First-principles data

Within PBEsol, interstitial C at the asymmetric 48.9° grain boundary (1 -4 0)/(-10 -2 7) (Σ51) in bcc Mo (site ranked 10 of 123 from the most stable by a learned potential, 0.81 solute atoms per nm²) (remark: not checked against measurements; the solute changed the boundary's structure) is found to have a solute energy relative to that at its most favourable site in bulk Mo (negative values indicate a segregation tendency) of -2.02 eV.